Computed values

## LiAg in P4/nmm, 2 + 2 superlattice
DFT-PBE results
density of states within about 0.4 eV of the Fermi level: 0.305 states/eV per atom